Within HSEsol, a (11-20)-oriented surface of lanthanum zinc chromium oxide (La2ZnCrO6) [R-3, rhombohedral] (5.5 Å thick film) is found to have a net spin moment of 0.20 μ_B/atom.
Within LDA, N_{O} in C1 Cd1 F1 K1 O3 [P-6c2, hexagonal] (site fraction 1/18) is found to have a theoretical HOMO-LUMO gap of 0.776 eV.
calcium rhodium phosphide (CaRhP) [I41md, tetragonal] was studied in LDA (remark: doubtful: it includes the strain energy of another functional's geometry), where its ΔEf equals -1.07 eV per atom.
Within r2SCAN, V_{N}^{×} (next to 4 Ta) in magnesium tantalum nitride (MgTa2N4) [Cmcm, orthorhombic] (42 atoms per supercell, pure elements as reference) is found to have a ΔEf of 2.63 eV.
Mo1 S2 Se1 Te1 V1 [Pm, monoclinic] was studied in HSE06+D3(BJ), where its net spin moment equals 0.17 μ_B/atom.
Within HSE06, V_{Y}^{×} (next to 3 As, 1 Ge and 2 S) in As4 Ge1 S3 Y8 [R-3m, rhombohedral] (calculated in a cell of 32 atoms) is found to have a N(E) within ~0.4 eV of EF of 0.165 states/eV per atom.
Within HSE06, Li_{i}^{×} in rubidium lithium mercury fluoride (RbLiHgF6) [P312, trigonal] (27 atoms per supercell, pure elements as reference) (remark: doubtful: it includes the strain energy of another functional's geometry) is found to have a ΔEf of -7.64 eV.
Al3 As3 Ga5 P5 [Pm, monoclinic] was studied in HSE06, where its theoretical widest band gap in the vicinity of the Fermi level equals 1.164 eV and its theoretical HOMO-LUMO gap equals 1.164 eV.